Simulation summary

We ran r2SCAN on Sc on Si's site at the C core of the 30° Shockley partial in SiC (F-43m) (Burgers vector 1/6⟨112⟩, line along ⟨110⟩, glide plane (111), core structure: glide set, with its core atoms paired along the line, one defect per 12.3 Å of line) (remark: this method missed its lab check in Si) and found that its segregation energy to the dislocation with E_F at VBM + 0.49 eV, sign chosen so that positive means attraction is 1.50 eV and its segregation energy to the dislocation with E_F at VBM + 1.72 eV, sign chosen so that positive means attraction is 1.23 eV.
We ran r2SCAN on a Zn atom (bonded to 3 O; to 4 O without the defect; 2.55 Å from the defect) at an O vacancy (charge +2; the missing O was bonded to 1 In, 1 Ga and 1 Zn; nearest metals Ga at 2.4 Å, Zn at 2.6 Å, In at 2.6 Å, Ga at 2.8 Å and Ga at 2.9 Å) in amorphous InGaZnO_x (In/Ga/Zn molar ratio 1/4/1) (remark: such values missed their lab check; a learned potential made the glass) and found that its zinc-67 quadrupolar coupling C_Q is 56.0 MHz and its electric-field-gradient (EFG) asymmetry η is 0.11.
When the reaction Al(CH3)3* → Al(CH3)2* + CH3* on Al/Ni-terminated NiAl(110) precovered with 2.1 PF3 per nm² (0.94 nm² cell) is calculated with harmonic transition-state theory on r2SCAN+rVV10//rev-vdW-DF2 (remark: the same calculation in rev-vdW-DF2 missed its lab check on clean surfaces' barriers; may be too fast, as any rise to the separated fragments isn't counted), the log10 of the forward rate constant in s⁻¹ at 200 °C is 11.8, the log10 of the forward rate constant in s⁻¹ at 300 °C is 11.9, the log10 of the forward rate constant in s⁻¹ at 400 °C is 12.0 and the log10 of the probability of reaction per impinging gas molecule at 300 °C, provided the layer does not block it is 0.0.
We ran PBE0-D3(BJ)//ωB97X-D3(BJ) on gaseous Ru(C2H4)(CO)4 (name: tetracarbonyl(ethylene)ruthenium) (remark: not checked against measurements) and found that its adiabatic electron affinity EA_ad (anion fragments into a weakly bound complex) is 0.82 eV and its vertical detachment energy of the anion (weakly bound fragments) is 2.54 eV.
When C on Y's site in rhombohedral YOF (R-3m) is calculated with r2SCAN (remark: the spin is unsure), the local magnetic moment on the C atom in charge state -4, within its PAW sphere is 0.25 Bohr magnetons.
We ran HSE06 on r2SCAN geometries on α-Ga₂O₃ (R-3c) with a 3.12% Sn fraction on the Ga sublattice (1.3×10²¹ cm⁻³) (periodic dopants in the neutral charge state, lattice vectors of the r2SCAN-relaxed undoped host, spin-orbit effects omitted) (remark: this method missed its lab check) and found that its m*_opt (undoped host, rigid bands, same electron concentration) is 0.422 mₑ and its unscreened plasmon energy of the undoped host at matched electron density in the rigid-band approximation (RBA) is 2.06 eV.
When the decomposition of surface-bound SiF₃CH₃ to surface-bound SiF₂CH₃ and fluorine adatom on Pt(111) is calculated with r2SCAN+rVV10//rev-vdW-DF2 (remark: not checked against measurements), the reaction energy E_rxn, non-interacting separate adsorbates is 1.00 eV.
When atomic N adsorbed on bare TaC(100) (coverage 0.78 per nm²) is calculated with RPBE (remark: the same calculation in r2SCAN+rVV10 missed its lab check), the adsorption energy (negative if bound) is -5.06 eV and the energy of adsorption from half an isolated N₂ molecule is 0.00 eV.
We ran r2SCAN on mode I cleavage on (211) in Nb (Im3̄m) (interlayer spacing 1.35 Å at the cleavage plane) (remark: r2SCAN probably overstates the clean faces' magnetism) and found that its normal traction T_n at rigid opening δ = 1.4 Å is 21.3 GPa, its normal traction T_n at rigid opening δ = 1.9 Å is 14.5 GPa, its normal traction T_n at rigid opening δ = 2.6 Å is 7.22 GPa and its normal traction T_n at rigid opening δ = 3.6 Å is 2.46 GPa.
We ran rev-vdW-DF2 on SiHCl₃ on the Si-terminated PtSi(011) surface (axes b < a < c) with a precoverage of 15.8 Si per nm² (1.58 nm² surface supercell) (remark: the search may have missed a lower arrangement of the layer) and found that its maximum Cl-Si bond length within the adsorbate is 2.05 Å and its d_Si–H of the adsorbed species is 1.48 Å.
When a gain peak (mostly the symmetric C-H stretch of CH3 bonded to Si) in the infrared difference spectrum (after less before, reacting groups only, field normal to the surface, 20 cm-1 line width) of the step N-H* + SiMe3Cl → N-SiMe3* + HCl on β-phase Si₃N₄ (0001) surface with areal densities of 6.0 NH₂/nm² and 6.0 NH/nm² (1.5 nm² supercell) is calculated with r2SCAN+rVV10 (remark: such values missed their lab check in r2SCAN+rVV10; the product may have lower forms), the harmonic frequency is 3004 cm-1.
When the gas-phase protolysis Hf(OH)2F2 + H2O → Hf(OH)3F + HF is calculated with collision-limit rate theory on ωB97M-V//ωB97X-D3(BJ) (remark: this method missed its lab check on rates; no saddle was found, and the real rate may be far lower), the log10 k_∞ at 100 °C (upper limit, k_∞ in cm³ molecule⁻¹ s⁻¹) is -16.2, the log10 k_∞ at 200 °C (upper limit, k_∞ in cm³ molecule⁻¹ s⁻¹) is -14.6, the log10 k_∞ at 300 °C (upper limit, k_∞ in cm³ molecule⁻¹ s⁻¹) is -13.6 and the log10 k_∞ at 400 °C (upper limit, k_∞ in cm³ molecule⁻¹ s⁻¹) is -12.8.
We ran r2SCAN+rVV10 on the reaction GeCl2(g) + H* → GeHCl2* (insertion in a surface bond) at a surface Si atom on Si(111) surface with H termination (surface cell area 1.15 nm²) and found that its r(Ge-Si), bond formed, in the product geometry is 2.39 Å and its r(Ge-H), bond formed, in the product geometry is 1.53 Å.
We ran r2SCAN on an O atom (bonded to 2 In and 2 Zn; 3.63 Å from the defect) at an O vacancy holding two H (charge +2; as one H on metal and a hydroxyl; the missing O was bonded to 3 In and 1 Zn; nearest metals In at 2.0 Å, Zn at 2.3 Å, In at 2.4 Å, In at 2.8 Å and Zn at 2.8 Å) in amorphous InGaZnO_x (In/Ga/Zn molar ratio 2/1/3) (remark: such values missed their lab check; a learned potential made the glass) and found that its NQCC C_Q for ¹⁷O is -2.44 MHz and its electric-field-gradient (EFG) asymmetry η is 0.81.
We ran r2SCAN on a Zn atom (bonded to 5 O; 2.41 Å from the defect) at interstitial H (charge +1; as a hydroxyl; nearest metals Zn at 2.4 Å, Ga at 2.7 Å, Zn at 2.8 Å, Ga at 2.8 Å and Zn at 2.9 Å) in amorphous InGaZnO4 of low density (5.53 g/cm³) (remark: such values missed their lab check; a learned potential made the glass) and found that its zinc-67 quadrupolar coupling C_Q is -25.2 MHz and its electric-field-gradient (EFG) asymmetry η is 0.40.
We ran G0W0@ωB97X-D3(BJ)//ωB97X-D3(BJ) on gaseous IrO2Br (name: bromodioxoiridium) (remark: not checked against measurements) and found that its IE of occupied level 7, numbered from the top with degenerate levels merged is 14.1 eV, its IE of occupied level 8, numbered from the top with degenerate levels merged is 14.8 eV, its IE of occupied level 9, numbered from the top with degenerate levels merged is 16.0 eV, its IE of occupied level 10, numbered from the top with degenerate levels merged is 16.6 eV, its IE of occupied level 11, numbered from the top with degenerate levels merged is 17.0 eV and its IE of occupied level 12, numbered from the top with degenerate levels merged is 24.8 eV.
We ran r2SCAN-D4/SMD//B3LYP-D4 on SiH(OSiH₃)₂-SiH₃ as a cluster model of native oxide on Si, Si-Si bond oxidized by H₂O₂(aq) with NH₃(aq) (stepwise oxidation mechanism, with 3 additional explicit waters, etchant as a preformed complex at 1 M) (remark: this method missed its lab check; rough, as its top isn't a saddle) and found that its activation free energy at 25 °C (largest rise from the reactants or any earlier minimum) is 50.2 kJ mol⁻¹ and its lg(k/s⁻¹) per bond from Eyring theory at 25 °C and c(preassociated etchant) = 1 mol/L is 4.0.
When a rhodium atom occupying a gallium lattice site (Rh_{Ga}) in zincblende GaAs (most favourable atomic arrangement for each defect charge) is calculated with DD-r2SCAN, the V_rel (q = -1, E_F = VBM) is -0.3 Å³, the V_rel (q = -1, E_F = CBM) is -18.6 Å³, the linear strain dependence of the formation energy under in-plane biaxial tension on (001), defect charge -1, Fermi level pinned at the valence band edge is 2 meV/% and the ∂E_form/∂ε for [110] uniaxial loading with free lateral relaxation, tensile strain positive, charge -1, Fermi energy at the VBM is 1 meV/%.
When the gas-phase dissociation TiH(vinyl)3 → TiH(vinyl)2 + C2H3 is calculated with CCSD(T)//ωB97X-D3(BJ) (remark: not checked against measurements; some of this molecule's thresholds have a large triples correction), the bond dissociation energy D_0 is 2.97 eV.
When an ordered monolayer of the carboxylic acid C12H22O2 (R-COOH → RCOO* + ½ H2, R = undec-10-enyl) on bare RuAl(110) is calculated with rev-vdW-DF2 (remark: not checked against measurements; r2SCAN+rVV10's magnetism here may be an artefact; a small difference, which magnifies errors), the reaction energy per additional molecule as coverage goes from 3.19 to 3.99 nm⁻² (negative if favourable) is -2.6 eV and the reaction energy per additional molecule as coverage goes from 3.99 to 5.32 nm⁻² (negative if favourable) is -2.3 eV.
When the adsorbed product of the step CoCp(CO)2 → Co(C5H5)(CO)* + CO* on uncovered (111) face of palladium (areal coverage of 0.95 per square nanometer) is calculated with r2SCAN on r2SCAN+rVV10 geometries (remark: may be in another magnetic state; the product may have lower forms), the work function (WF) of the surface with the adsorbed species is 4.65 eV.
When the band of the O-H stretch of weakly hydrogen-bonded OH bonded to Si (one mode per cell) at the reacting site before the step O-HfBr3* + H2S → O-HfBr2(SH)* + HBr (earlier: HfBr4 binds at O-H and loses Br as HBr) on α-cristobalite SiO₂(101) surface with 4.9 single silanol groups per nm² (1.6 nm² supercell) is calculated with r2SCAN+rVV10 (remark: such values missed their lab check in r2SCAN+rVV10), the harmonic frequency is 3627 cm-1 and the vibrational wavenumber in the harmonic approximation with hydrogen exchanged for deuterium is 2642 cm-1.
We ran PBEsol ΔSCF on r2SCAN+rVV10 geometries on a C atom (bonded to H and 2 C, and to Ni of the surface) of intact adsorbed CpH on bare, unpassivated NiSi(010) (space group No. 62, Pnma setting, b shortest) (areal coverage of 0.89 per square nanometer) (remark: its lab check passed, but had no case like this; the thin slab distorts; the surface is metastable, as it has a lower form) and found that its C 1s core-level binding energy relative to E_F (calibrated against one experimental peak) is 284.36 eV.
When a free-standing (010) slab of polar orthorhombic (Pca21) HfO₂ with 6 cation layers (polar axis c, 2×1 cell, bare, doped with 1 Al for Hf and 1 interstitial H per 53 Å² cell, dopants in the second cation layer at the face with the higher vacuum level before doping) is calculated with LDA on r2SCAN+rVV10 geometries (remark: not checked against measurements), the reaction energy for Al doping that consumes corundum and H₂O and yields monoclinic HfO₂ is -0.742 eV per Al and the dopant-induced change in the vacuum energy difference across the slab (surface with higher E_vac before doping minus the opposite surface) is -0.33 eV.
When the aqueous half-reaction [TeOF3(OH)2]⁻ + 2 H⁺ + 2 e⁻ ⇌ [TeF3(OH)2]⁻ + H2O is calculated with LC-ωPBE-D3(BJ)/SMD//B3LYP-D4 with no outer waters (remark: the same calculation in ωB97M-V/SMD missed its lab check; the method's mean absolute error on like measurements is 0.44 V), the standard potential E° vs. SHE is 1.14 V.
When the gas-phase dissociation Se(OH)(OtBu)⁺ → Se(OtBu) + OH⁺ is calculated with ωB97M-V//ωB97X-D3(BJ) (remark: not checked against measurements), the E_diss at 0 K is 7.74 eV.
When a Si vacancy with added 4 H near the interface of Si4O5N2 on Si(001) (1.0 Å into the Si from interface 1) is calculated with HSE06 (remark: one site in one model; the defect moves or rebonds away from this site; this method missed its lab check), the A_iso(29Si) of the atom with the highest spin population, q = +1 is -84.1 MHz.
We ran rev-vdW-DF2 on a single Ni-for-Ta substitution 0.6 Å deep in the N-terminated ε-TaN(101̄1) slab and found that its height of Ni relative to the top atomic plane of the clean surface is -0.85 Å, its Ni off-centering distance is 0.63 Å, its shortest Ni–N distance is 1.92 Å, its shortest Ni–Ta distance is 2.54 Å, its net Bader charge of Ni is 0.23 e and its largest shift in a host atom's position is 0.20 Å.
When decomposition of adsorbed Al(CH₃)F₂ to adsorbed AlF₂ and adsorbed CH₃ on the Mo(110) surface is calculated with harmonic transition-state theory on r2SCAN+rVV10//rev-vdW-DF2 (remark: the same calculation in rev-vdW-DF2 missed its lab check on barriers; no saddle, as the path falls straight to the products), the log10 of the forward rate constant in s⁻¹ at 200 °C is 10.2, the log10 of the forward rate constant in s⁻¹ at 300 °C is 10.4, the log10 of the forward rate constant in s⁻¹ at 400 °C is 10.6 and the log10 of the backward rate constant in site⁻¹ s⁻¹ at 300 °C and unit coverages is 7.9.
When the gas-phase ion-pair formation e⁻ + Mo(NtBu)(NMe2) → Mo(NtBu)⁻ + NMe2⁺ (rearranged) + e⁻ is calculated with ωB97M-V//ωB97X-D3(BJ) (remark: not checked against measurements; far from the other functionals), the reaction threshold energy from thermochemistry at 0 K is 8.41 eV.
When H interstitial in 1:1:1 (In:Ga:Mg) amorphous In-Ga-Mg oxide (Ga–H–In bridge in charge state -1, Ga–H 1.58 Å, H–In 2.23 Å, min. H···O separation 2.47 Å) is calculated with r2SCAN (remark: a learned potential made the glass; this method's wavenumbers just missed their lab check), the highest harmonic vibrational frequency of H is 1851 cm-1 and the H Bader charge is -0.48 e.
When an isolated 1.1 nm thick (112̄0) slab of Co (P6₃/mmc) (9-layer slab at 300 K, current in the [0001] direction) is calculated with r2SCAN on rescaled PBEsol geometries (remark: not checked against measurements; a lower magnetic state may have been missed), the width-normalized ballistic conductance is 14.4 G₀/nm, the conductance per unit cross-section in the ballistic limit is 1.00 ×10¹⁵ S/m², the conductance per unit cross section relative to bulk in the ballistic limit is 0.735, the conductivity ratio σ/σ_bulk assuming equal, constant relaxation times is 0.773 and the relative contribution of the majority spin channel to the total ballistic conductance is 47 %.